{"compound": "Fe3InSn5", "space_group": "P6/mmm, hexagonal", "method": "r²SCAN", "electron occupation of the 3d subshell per iron atom": 6.8, "occupied Fe 3d band center relative to the Fermi level [eV]": -2.79, "electron occupation of the 5s subshell per indium atom": 1.7, "occupied In 5s band center relative to the Fermi level [eV]": -4.26, "electron occupation of the 5p subshell per indium atom": 1.2, "occupied In 5p band center relative to the Fermi level [eV]": -4.06}
{"compound": "P2N7H12Cl", "space_group": "P-1", "method": "r2SCAN+rVV10", "electron occupation of the 3p subshell per chlorine atom": 5.7, "occupied Cl 3p band center relative to the valence band maximum [eV]": -0.89}
{"compound": "CoSn3", "space_group": "P2_1/m, monoclinic", "method": "r²SCAN", "electron occupation of the 3d subshell per cobalt atom": 8.0, "occupied Co 3d band center relative to the Fermi level [eV]": -2.00, "electron occupation of the 5s subshell per tin atom": 1.5, "occupied Sn 5s band center relative to the Fermi level [eV]": -7.61, "electron occupation of the 5p subshell per tin atom": 2.6, "occupied Sn 5p band center relative to the Fermi level [eV]": -3.76}
{"compound": "CaMnInBr5", "space_group": "C2/c, monoclinic", "method": "r2SCAN+U+rVV10", "electron occupation of the 3d subshell per manganese atom": 5.2, "occupied Mn 3d band center relative to the valence band maximum [eV]": -3.52, "electron occupation of the 5s subshell per indium atom": 2.0, "occupied In 5s band center relative to the valence band maximum [eV]": -2.05, "electron occupation of the 5p subshell per indium atom": 0.8, "electron occupation of the 4p subshell per bromine atom": 5.6}
{"compound": "Mg3NiIn3Ge2", "space_group": "P-62m, hexagonal", "method": "r²SCAN", "electron occupation of the 4s subshell per germanium atom": 1.5, "occupied Ge 4s band center relative to the Fermi level [eV]": -8.58, "electron occupation of the 4p subshell per germanium atom": 3.6, "occupied Ge 4p band center relative to the Fermi level [eV]": -2.93}
{"compound": "Y2AuO4", "space_group": "I4/mmm, tetragonal", "method": "r²SCAN", "electron occupation of the 4d subshell per yttrium atom": 1.2, "occupied Y 4d band center relative to the Fermi level [eV]": -4.59, "electron occupation of the 5d subshell per gold atom": 9.1, "occupied Au 5d band center relative to the Fermi level [eV]": -4.91, "electron occupation of the 2p subshell per oxygen atom": 5.0, "occupied O 2p band center relative to the Fermi level [eV]": -4.27}
{"compound": "Na4Pt3O8", "space_group": "R-3m", "method": "r²SCAN", "electron occupation of the 5d subshell per platinum atom": 7.7, "occupied Pt 5d band center relative to the valence band maximum [eV]": -3.98, "electron occupation of the 2p subshell per oxygen atom": 5.0, "occupied O 2p band center relative to the valence band maximum [eV]": -3.76}
{"compound": "CsCrVCl6", "space_group": "P312, trigonal", "method": "r2SCAN+U+rVV10", "electron occupation of the 5p subshell per cesium atom": 6.0, "occupied Cs 5p band center relative to the valence band maximum [eV]": -8.20, "electron occupation of the 3d subshell per chromium atom": 4.4, "occupied Cr 3d band center relative to the valence band maximum [eV]": -3.71, "electron occupation of the 3d subshell per vanadium atom": 3.6, "occupied V 3d band center relative to the valence band maximum [eV]": -0.90}
{"compound": "MgPd5Sb", "space_group": "P4/mmm, tetragonal", "method": "r²SCAN", "electron occupation of the 4d subshell per palladium atom": 9.4, "occupied Pd 4d band center relative to the Fermi level [eV]": -2.63, "electron occupation of the 5s subshell per antimony atom": 1.5, "occupied Sb 5s band center relative to the Fermi level [eV]": -10.13, "electron occupation of the 5p subshell per antimony atom": 3.2, "occupied Sb 5p band center relative to the Fermi level [eV]": -4.04}
{"compound": "Cs2H2SiP4O14", "space_group": "P-1, triclinic", "method": "r²SCAN", "electron occupation of the 5p subshell per cesium atom": 6.0, "occupied Cs 5p band center relative to the valence band maximum [eV]": -5.62, "electron occupation of the 1s subshell per hydrogen atom": 0.4, "occupied H 1s band center relative to the valence band maximum [eV]": -8.20, "electron occupation of the 3p subshell per silicon atom": 1.0, "occupied Si 3p band center relative to the valence band maximum [eV]": -7.08}
{"compound": "YInS2", "space_group": "R3m, rhombohedral", "method": "r2SCAN+rVV10", "electron occupation of the 4d subshell per yttrium atom": 1.8, "electron occupation of the 5s subshell per indium atom": 1.8, "occupied In 5s band center relative to the valence band maximum [eV]": -3.33, "electron occupation of the 5p subshell per indium atom": 1.0, "electron occupation of the 3p subshell per sulfur atom": 4.7, "occupied S 3p band center relative to the valence band maximum [eV]": -2.97}
{"compound": "FeRh2", "space_group": "Cmmm, orthorhombic", "method": "r²SCAN", "electron occupation of the 3d subshell per iron atom": 6.4, "occupied Fe 3d band center relative to the Fermi level [eV]": -3.55, "electron occupation of the 4d subshell per rhodium atom": 8.3, "occupied Rh 4d band center relative to the Fermi level [eV]": -2.90}
{"compound": "Ca2Zn15Ga2", "space_group": "R-3m, rhombohedral", "method": "r²SCAN", "electron occupation of the 3d subshell per zinc atom": 10, "occupied Zn 3d band center relative to the Fermi level [eV]": -7.82, "electron occupation of the 4s subshell per gallium atom": 1.5, "occupied Ga 4s band center relative to the Fermi level [eV]": -6.54, "electron occupation of the 4p subshell per gallium atom": 3.3, "occupied Ga 4p band center relative to the Fermi level [eV]": -3.71}
{"compound": "D011 nickel trialuminide", "method": "r²SCAN", "electron occupation of the 3d subshell per nickel atom": 8.9, "occupied Ni 3d band center relative to the Fermi level [eV]": -2.87, "electron occupation of the 3p subshell per aluminum atom": 2.2, "occupied Al 3p band center relative to the Fermi level [eV]": -4.25}
{"compound": "ScNbP", "space_group": "Pnma, orthorhombic", "method": "r²SCAN", "electron occupation of the 3d subshell per scandium atom": 1.9, "occupied Sc 3d band center relative to the Fermi level [eV]": -1.79, "electron occupation of the 4d subshell per niobium atom": 4.4, "occupied Nb 4d band center relative to the Fermi level [eV]": -2.08, "electron occupation of the 3p subshell per phosphorus atom": 3.8, "occupied P 3p band center relative to the Fermi level [eV]": -4.02}
{"compound": "Rb4U3SnO12", "space_group": "Im-3m, cubic", "method": "r²SCAN", "electron occupation of the 5s subshell per tin atom": 1.7, "occupied Sn 5s band center relative to the valence band maximum [eV]": -4.03, "electron occupation of the 5p subshell per tin atom": 0.9, "occupied Sn 5p band center relative to the valence band maximum [eV]": -4.16, "electron occupation of the 2p subshell per oxygen atom": 4.6, "occupied O 2p band center relative to the valence band maximum [eV]": -3.00}
{"compound": "Ba3Au4In7", "space_group": "C2/m, monoclinic", "method": "r²SCAN", "electron occupation of the 5p subshell per indium atom": 2.3, "occupied In 5p band center relative to the Fermi level [eV]": -2.74}
{"compound": "Sc(TeO3)F", "space_group": "Pnna, orthorhombic", "method": "r²SCAN", "electron occupation of the 3d subshell per scandium atom": 1.1, "occupied Sc 3d band center relative to the valence band maximum [eV]": -3.67, "electron occupation of the 5s subshell per tellurium atom": 1.4, "occupied Te 5s band center relative to the valence band maximum [eV]": -7.87, "electron occupation of the 5p subshell per tellurium atom": 1.9, "occupied Te 5p band center relative to the valence band maximum [eV]": -4.22}
{"compound": "Sc3Zr3PdTe2", "space_group": "P-62m", "method": "r²SCAN", "electron occupation of the 5s subshell per tellurium atom": 1.6, "occupied Te 5s band center relative to the Fermi level [eV]": -12.81, "electron occupation of the 5p subshell per tellurium atom": 4.4, "occupied Te 5p band center relative to the Fermi level [eV]": -4.69}
{"compound": "Sr3Mg4In2", "space_group": "C2/m, monoclinic", "method": "r²SCAN", "electron occupation of the 5s subshell per indium atom": 1.7, "occupied In 5s band center relative to the Fermi level [eV]": -5.24, "electron occupation of the 5p subshell per indium atom": 3.7, "occupied In 5p band center relative to the Fermi level [eV]": -1.27}
{"compound": "Cu2SnSeS2", "space_group": "Cmc2_1, orthorhombic", "method": "r²SCAN", "electron occupation of the 3d subshell per copper atom": 9.7, "occupied Cu 3d band center relative to the Fermi level [eV]": -2.18, "electron occupation of the 5s subshell per tin atom": 1.3, "occupied Sn 5s band center relative to the Fermi level [eV]": -8.98, "electron occupation of the 5p subshell per tin atom": 2.0, "electron occupation of the 4p subshell per selenium atom": 4.6}
{"compound": "Rb3Cd2Cl7", "space_group": "I4/mmm", "method": "r2SCAN+rVV10", "electron occupation of the 4p subshell per rubidium atom": 6.0, "occupied Rb 4p band center relative to the valence band maximum [eV]": -8.75, "electron occupation of the 4d subshell per cadmium atom": 10, "occupied Cd 4d band center relative to the valence band maximum [eV]": -6.61, "electron occupation of the 3p subshell per chlorine atom": 5.7, "occupied Cl 3p band center relative to the valence band maximum [eV]": -1.21}
{"compound": "C13H19N3O2", "space_group": "P2_1, monoclinic", "method": "r2SCAN+rVV10", "electron occupation of the 2p subshell per nitrogen atom": 3.2, "occupied N 2p band center relative to the valence band maximum [eV]": -4.20}
{"compound": "Sc2TeS", "space_group": "P6_3/mmc, hexagonal", "method": "r²SCAN", "electron occupation of the 3p subshell per sulfur atom": 4.7, "occupied S 3p band center relative to the Fermi level [eV]": -5.78}